Simulation summary

La4S5O (space group Cm) | MACE-MPA-0 (machine-learned potential) | bulk modulus B0: 59 GPa